Simulation summary

ordered CdTe0.2S0.8 (I-4m2)
functional: r²SCAN
net magnetic moment μ: 0.0 μB per atom

zinc tin oxide Zn2SnO4 (P4122), (001) face
functional: r2SCAN+rVV10
E_surf: 1.4 J/m²